Simulation summary

formula & case & method & EA [eV] \\
\hline
In$_{4}$SSe$_{3}$ & Ga replacing In (site 1 of 4) in a sheet, 12.5% Ga-doped & HSEsol+SOC & 4.26 \\